Simulation summary

rhombohedral ZrMoN2 (zirconium molybdenum nitride) (R-3, rhombohedral), Hf_Zr center (site 2 of 2), 1/12 substitution by DFT-PBEsol -> substitution energy E_sub 0.0 eV
tetragonal In2TeS4 (I4/m, tetragonal) by B3LYP -> theoretical band-gap energy 2.9 eV
tetragonal MoPd12Au3 intermetallic (P4/mmm, tetragonal), V_Pd^0 center (site 5 of 5), 32-atom host supercell by GAM -> density of states N(E) averaged over approximately E_F ± 0.4 eV 1.120 states/eV per atom
orthorhombic LaZnAl intermetallic (Pnma, orthorhombic), (001) surface plane, t_film = 11.2 Å by r2SCAN+SOC -> theoretical band-gap energy 0.0 eV
NaAg3S2 (Fd-3m), Cu substituting for Ag, 1 in 12 by MACE-MPA-0 (machine-learned potential) -> substitution energy E_sub -0.1 eV
Sr6LiMgIn4 (C2/m) by r2SCAN+D3(BJ) -> enthalpy of formation -0.4 eV atom⁻¹
tetragonal Ba2MgPd4In3 intermetallic (P-4m2, tetragonal), Mg_Pd^0 center (site 1 of 3), 30-atom supercell, referenced to the pure elements by DFT-PBEsol -> formation energy E_f 1.0 eV
monoclinic Ni5Co6 intermetallic (C2/m, monoclinic) by DFT-PBEsol -> Co–neighbour distance averaged over the 12 closest atoms 2.446 Å
PdFeOTe (P4/nmm), (101) surface, 7.0 Å film by DFT (r2SCAN) (remark: doubtful: this method may have relaxed the cell to another structure than the given one) -> magnetic moment per atom 1.1 μ_B/atom
scheelite-type BaWO4, Hf_W center, 1/4 substitution by r2SCAN+rVV10 -> substitution energy E_sub 2.8 eV
Hf4RuZn3 (P4/mmm) by PET-OMAD-S (machine-learned potential) -> enthalpy of formation -0.3 eV atom⁻¹
MnTa2S6 (C2/m) by rVV10 -> average volume per atom 20 A^3/atom
MnSnIn4S8 (R3m) by PBEsol+DMFT (remark: not the ground state) -> long-time d-shell moment in the paramagnet (maximum over sites) 1.919 μ_B, largest unscreened (instantaneous) d-shell local moment 2.438 μ_B
cubic YScPt2 intermetallic (Fm-3m, cubic), Hf_Sc center, 1/8 substitution by MACE-MPA-0 (machine-learned potential) -> substitution energy E_sub 0.5 eV
monoclinic ordered InP0.625As0.375 (Cm, monoclinic), Fe_In center (site 5 of 6), 1/16 substitution by DFT (r2SCAN) -> net μ_spin per cell 5 μ_B, max. atomic spin moment m_s 3.601 μ_B
SnPtO4, neutral O vacancy (next to 1 Pt and 2 Sn) in a sheet, 36-atom cell by HSEsol (remark: doubtful) -> E_vac − E_VBM 7.9 eV